Calculated properties

SrCu2Sb2 (P4/nmm), (100) surface, 9.0 Å film by optB88-vdW (remark: doubtful: it includes the strain energy of another functional's geometry) -> surface energy 0.66 J/m2